DFT results

* Ni3PdO6 (space group R3, #146): r2SCAN+U electron mass m* in the basal (ab) plane 2.3 mₑ, c-axis electron effective mass 1.0 mₑ